Compound	System	Theory	Remark	Result
atomic oxygen on the (211) surface of rhodium precovered with 1.7 ethylcyclopentadienyl groups per square nanometer	slab area 1.78 × 10⁻¹⁴ cm² per cell	rev-vdW-DF2	this method missed its lab check on clean surfaces	formation energy with H₂O(g) and H₂(g) as reference states -0.07 eV
interstitial O near the interface of HfO2/SiO2 on Si(001)	0.8 Å into the Si from interface 1, the upper (001) face of Si against SiO2, bonded to 2 Si at charge 0, bonded to 2 Si at charge -2, Fermi level at the VBM of Si, against O2 molecules	HISS	one site in one model; the defect moves or rebonds away from this site; not converged with the cell's size; not checked against measurements	ΔE_f, charge state 0 -4.07 eV
O vacancy close to the Ge(111)/GeO₂ interface	a-GeO₂, 1.4 Å from interface 1, 2-Ge-bonded site, E_F at Ge VBM, chemical potential from the O₂ molecule	DFT (r2SCAN)	one site in one model; not checked against measurements	ΔE_f, charge state +2 5.19 eV; ΔE_f, charge state 0 3.09 eV
Zn on Al's site near the interface of amorphous Al2O3 on amorphous InGaZnO4	0.9 Å into the amorphous Al2O3 from interface 1, at a site bonded to 4 O, Fermi level at the VBM of amorphous InGaZnO4, against hcp Zn and fcc Al	HISS	one site in one model; a hybrid's energy for a metal is a doubtful reference; not checked against measurements	ΔE_f, charge state -1 7.61 eV